Simulation summary

4H-SiC (P6_3mc, hexagonal), Mg_Si-Ti_Si complex, 4H polytype, charge -2, C1 symmetry, local vibrational mode: the 3rd highest of 5, mostly of atoms other than the defect's Mg, in a phonon gap by r2SCAN => share of the mode's kinetic energy (on a C 2.07 Å from the defect's Mg) 0.27, share of the mode's kinetic energy (on a C 2.08 Å from the defect's Mg) 0.16, share of the mode's kinetic energy (on a C 2.09 Å from the defect's Mg) 0.15, share of the mode's kinetic energy (on the defect's Mg) 0.08, share of the mode's kinetic energy (on a nearby C) 0.03